Computed values

Compound, Case, Theory, Remark, Result
the aqueous cleavage of the Si-N bond of Si(OH)3-NHSi(CH3)3 (a cluster model of SiCN) by HF2⁻, "3 further explicit waters, etchant at 1 mol/L, associative path", r2SCAN-D4/SMD//B3LYP-D4, this method missed its lab check, "Gibbs free energy of the reactant complex relative to the separated reactants at 25 °C 4.6 kJ/mol; ΔG of TS1 for Si-F bond formation at 25 °C with respect to the separate reactants 38.1 kJ/mol; ΔGIM relative to the sum of the isolated reactants (adduct intermediate, T = 25 °C) -9.8 kJ/mol; ΔG‡(TS2) with respect to the separated reactants for Si–N bond scission at 25 °C -2.2 kJ/mol; relative Gibbs energy of the post-reaction complex (25 °C, separated reactants as zero) -39.6 kJ/mol"
reaction Co(Cp)* → Co(cyclo[CCHCHCHCH])* + H* on Co/Si-terminated CoSi(100) precovered with 13.7 Si per nm², cell cross-section 1.17 nm^2, harmonic transition-state theory on optB88-vdW//rev-vdW-DF2, the same calculation in rev-vdW-DF2 missed its lab check on clean surfaces' barriers; the surface itself rearranges, base-10 logarithm of the per-site reverse rate constant in s⁻¹ at 300 °C and unit coverages -6.1
Si0.5Ge0.5(100)-2×1 capped with one F per dimer atom, "etch step (*Ge)2SiF2 + HF(g) → (*Ge)SiF3 + *GeH (HF breaking the Si-Ge back bond; once the site has reacted with 1 F2), Si site, starting bonds (Å): F 1.58, F 1.59, Ge 2.37, Ge 2.37, cell 1.22 nm²", r2SCAN+rVV10, one random arrangement of the alloy, "silicon-fluorine distance in the transition-state geometry, for the bond that forms 1.78 angstrom; germanium-hydrogen distance in the transition-state geometry, for the bond that forms 1.87 angstrom; r(F-H) at the TS, bond broken 1.12 angstrom; r(Si-Ge) at the TS, bond broken 2.84 angstrom; ω_imag at the TS, lower bound on its absolute value 705 cm-1"
amorphous Al2O3 surface with an OH density of 7.2 nm⁻², "WCl5 adsorbed on a full inhibitor layer of aniline (bound by aniline + OH* → C6H6N* + H2O; 4.5 per nm²), less one molecule per cell,, simulation cell cross-section 1.11 nm²", r2SCAN+rVV10, one patch of a glass that a learned potential made; the slab has a lower form, "closest W···C contact, W of the molecule to C of an inhibitor 2.76 angstrom; elevation of the precursor's W above the highest non-hydrogen atom of the undisturbed layer 1.0 angstrom; total Bader charge of the adsorbed molecule -0.16 e"